* NiAsSe3 (C2/m): r²SCAN+rVV10 K_0 35 GPa
* tetragonal In2SeS2 (I41/amd, No. 141): r²SCAN ΔE_f -0.75 eV per atom
* monoclinic GaAl2P3 (Cc, No. 9), start: r²SCAN: GW (G0W0@r²SCAN) calculated band gap 2.60 eV
* trigonal CaCrTeO6 (P312, No. 149): HSE calculated minimum direct band gap 2.78 eV, calculated E_g (with SOC) 2.75 eV
* ilmenite-type MnGeO3 (R-3), gap: HSE06, wavelength: 589, thickness: 500: an independent-particle absorption spectrum (r²SCAN, shifted to HSE06's gap) calculated energy of the absorption threshold above the fundamental gap 0.57 eV, refractive index at 589 nm 1.98, Δn(589 nm) 0.021 [experiment: MnGeO3 (orthopyroxene (enstatite type), Pbca): refractive index 1.833 (single crystal, at 589 nm, middle principal value)]
* GdPdCd (P-62m), (20-21) surface: r²SCAN surface energy σ 1.09 J/m²
* Hf3Zr5N8 (R-3m): LDA rigidity modulus 172 GPa, Young's modulus (Y) 430 GPa
* La3NiIr2 (Cmcm): r²SCAN ΔE_f -0.63 eV per atom
* orthorhombic Mn2CoGa(001) (Imm2, No. 44): r²SCAN O adsorption energy (r2SCAN) -1.39 eV, C adsorption energy (r2SCAN) 1.46 eV, E_ads(C) − E_ads(O) (r2SCAN) 2.849 eV
* orthorhombic YCoNi(013) (Imma, No. 74): r²SCAN surface energy σ 1.57 J/m²
* cubic Nb3Be3C (Fd-3m, No. 227): r²SCAN K_0 147 GPa
* monoclinic Rb2KGdI6(22-1) (C2, No. 5): r²SCAN+rVV10 surface energy σ 0.19 J/m²
* Sr2MnAs2 (Ibam): r²SCAN (remark: another defect is cheaper) formation energy E_f of the most favorable swap defect between two different elements 3.37 eV
* orthorhombic Sc7SiS5 (Cmcm, No. 63): r²SCAN K_0 100 GPa
* orthorhombic dicalcium germanide: QSGW with the vertex E_g (QSGW with vertex corrections) 0.94 eV, minimum direct band gap from QSGW with vertex corrections 0.94 eV
* hexagonal Hf3ZrN4 (P63/mmc, No. 194), F interstitial defect (F_i): SCAN interstitial fluorine binding energy 1.44 eV, relaxation volume of one F interstitial 10.1 Å3, change in total magnetization of the cell upon insertion of one F atom 0.00 Bohr magnetons